When the etch step (*O)3SiH + H2O(g) → (*O)3Si(OH) + H2(g) (H2O replacing H) on α-cristobalite SiO2(101) with 4.9 Si-H per nm² (1.63 nm² cell) is calculated with r2SCAN+rVV10 (remark: this method missed its lab check on barriers), the energy barrier from the adsorbed reactants to the transition state is 1.60 eV, the relative TS energy (separated reactants = 0) is 1.31 eV, the reverse activation energy relative to the adsorbed products is 2.45 eV and the overall energy barrier (largest increase from any state to a subsequent one, including desorption) is 1.60 eV. We ran HSE06-D3(BJ)//r2SCAN+rVV10 on the reaction Cl* + H* → HCl(g) (recombinative desorption) at neighbouring atoms of two dimers in one row (Ge-Cl and Ge-H) on otherwise clean Ge(001)-2x1, the first atom's dimer partner being one Sb atom (2.56 nm² cell) (remark: r2SCAN+rVV10 missed its lab check on barriers; no saddle was found) and found that its E_a is 2.01 eV. When the etch step *Al + *NH2 + HF(g) + NH3(g) → *Al-F + NH3(g) + NH3(g) (HF turning NH2 into NH3, with NH3 as the proton's relay) on slab of AlN(0001) with NH3 on one quarter of the topmost Al atoms and NH2 on all the others (1.00 nm² cell) is calculated with RPBE//r2SCAN+rVV10 (remark: not checked against measurements; the polar slab has an unscreened field), the energy barrier from the adsorbed reactants to the transition state is 1.93 eV, the relative TS energy (separated reactants = 0) is 1.38 eV and the reverse barrier from an intermediate is 0.44 eV. We ran RPBE//r2SCAN+rVV10 on the reaction Hf(NMe2)4 → C8H23HfN4* + H* (by C-H scission, on the surface's metal atoms; Hf(NMe2)4 = tetrakis(dimethylamido)hafnium) on O-precovered Ru(0001) (θ = 0.25 ML, hcp hollows, 2×2 structure) (1.01 nm² cell) (remark: r2SCAN+rVV10 missed its lab check on barriers; crowded by its periodic images) and found that its E_a from the adsorbed state is 0.82 eV and its E_TS − E(separated reactants) is 1.61 eV. We ran r2SCAN+rVV10 on the reaction SiMe3(NMe2) → SiMe3* + NMe2* (dissociative adsorption) on uncovered (0001) face of alpha-phase Al2O3 (1.37 nm² cell) (remark: this method missed its lab check on barriers) and found that its activation barrier from the adsorbed state is 1.76 eV, its saddle-point energy relative to the separated reactants is -0.60 eV and its reverse activation energy is 0.76 eV. When the reaction O-H* + Mo(C6H6)2 → O-Mo(C6H6)(C6H6·H)* on hydroxylated monoclinic ZrO2(-111) with 4.5 bridging OH nm⁻² (1.33 nm² cell) is calculated with r2SCAN+rVV10 (remark: this method missed its lab check on barriers; a lower path may exist; from a constrained structure, not a true saddle), the E_a from the adsorbed state is 2.88 eV. We ran ωB97M-V//r2SCAN+rVV10 on the reaction SiH2(g) + CH3* → CH2(SiH3)* (insertion in a surface bond) at a surface Si atom at a step's edge on otherwise H-covered 4H-SiC(000-1) with bilayer steps (a neighbouring Si bears H, 2.62 nm² cell) (remark: not checked against measurements) and found that its activation barrier from the adsorbed state is 1.21 eV and its reverse activation energy is 3.20 eV. We ran RPBE//r2SCAN+rVV10 on the etch step (*N)2(*NH)SiCl + HF(g) + HF(g) → (*N)2(*NH)SiF + HCl(g) + HF(g) (HF replacing Cl, with a second HF as the proton's relay) on β-Si3N4(0001) surface with 6.0 Cl atoms and 6.0 NH groups per nm² (1.50 nm² cell) (remark: r2SCAN+rVV10 missed its lab check on barriers) and found that its energy barrier from the adsorbed reactants to the transition state is 1.97 eV, its relative TS energy (separated reactants = 0) is 1.82 eV and its reverse activation energy relative to the adsorbed products is 2.61 eV. We ran rev-vdW-DF2//r2SCAN+rVV10 on the reaction Si-H* + SiH3(NiPr2) → Si-SiH3* + HNiPr2 (ligand exchange on a hydrogen-ended surface) on Si(100) (2×1) surface with two H per dimer, one on each dimer atom (1.18 nm² cell) (remark: not checked against measurements) and found that its activation barrier from the adsorbed state is 0.95 eV, its saddle-point energy relative to the separated reactants is 0.50 eV, its reverse activation energy from the adsorbed products is 0.83 eV and its overall energy barrier including desorption (largest rise from any state to a later one) is 0.95 eV. We ran r2SCAN+rVV10 on the etch step *HfF + HF(g) → *HfF-F + H (on 1 O) (HF splitting its H-F bond; once the site has reacted with 1 HF) on a-HfO2 surface, no adsorbates (1.19 nm² cell) (remark: not checked against measurements; one patch of a glass that a learned potential made) and found that its intrinsic activation energy (relative to the adsorbed reactant) is 0.35 eV, its transition-state energy vs. reactants at infinite separation is -0.26 eV and its reverse activation energy is 0.29 eV. When the reaction ZnEt2 → ZnEt* + Et* (dissociative adsorption) on bare TiN(100) facet (1.16 nm² cell) is calculated with rev-vdW-DF2//r2SCAN+rVV10 (remark: r2SCAN+rVV10 missed its lab check on barriers), the activation barrier from the adsorbed state is 0.74 eV, the saddle-point energy relative to the separated reactants is -0.18 eV, the reverse activation energy is 0.16 eV and the max(E_j − E_i) over all states i and later states j of the reaction path is 0.74 eV. When the etch step *PtCl3 + *Cl → PtCl4(g) (the Pt is an adatom, and takes Cl from the terrace) on (111) surface of platinum carrying 5.6 Cl per nm² on the terrace (1.07 nm² cell) is calculated with rev-vdW-DF2//r2SCAN+rVV10 (remark: not checked against measurements; a higher saddle may lie on the way; its electronic state is in doubt), the E_a is 0.51 eV and the reverse activation energy from the adsorbed products is 0.36 eV.